Computed values

formula, symmetry, functional, remark, result
C13H10Cl2N2PtS, P-1, r²SCAN+rVV10, -, N 2p orbital occupancy per atom 3.1; centre of gravity of the occupied N 2p states with respect to the top of the valence band -5.36 eV; H 1s orbital occupancy per atom 0.7; centre of gravity of the occupied H 1s states with respect to the top of the valence band -5.82 eV; Pt 5d orbital occupancy per atom 8.5; centre of gravity of the occupied Pt 5d states with respect to the top of the valence band -2.06 eV
ScYSi, I4/mmm, DFT-r2SCAN, "metallic, and in good metals electrons carry most of the heat", K/μ 1.39; longitudinal sound velocity vL 6.23 km/s; transverse sound velocity 3.78 km/s; average sound velocity 4.17 km/s; Debye temperature 438 K; minimum phonon thermal conductivity 0.95 W/mK
Cu2(SeO3)2·H2O, P21/c, DFT-r2SCAN, -, hole effective mass at 2° from the c axis 2.9 m₀; hole mass along the b-axis 27 m₀; mh* (2° from a*) 30 m₀
SnAl4Te7, Pmn21, r²SCAN+rVV10, -, formation energy from the elements -0.46 eV atom⁻¹
Nb2SnBaO8, C2/m, r²SCAN shifted to the HSE06 gap, -, refractive index in the long-wavelength limit 1.82; optical dielectric constant 3.32; index of refraction n for 589 nm light 1.85; Δn (long-wavelength limit) 0.078; birefringence at 589 nm 0.083; Abbe number 41
Co2Nb2Y, I4/mmm, DFT-r2SCAN, -, ρλ along the worst axis 12.2 ×10⁻¹⁶ Ω m²
defect chalcopyrite HgAl2Se4, I-4, DFT-r2SCAN, -, Hg 5d orbital occupancy per atom 10; centre of gravity of the occupied Hg 5d states with respect to the top of the valence band -6.02 eV; Al 3p orbital occupancy per atom 1.7; Se 4p orbital occupancy per atom 4.7; centre of gravity of the occupied Se 4p states with respect to the top of the valence band -1.94 eV
Nb5AlAs2, I4/mcm, DFT-r2SCAN, -, optical reflectivity R at 450 nm 53 %; optical reflectivity R at 550 nm 55 %; optical reflectivity R at 633 nm 57 %; optical reflectivity R at 650 nm 58 %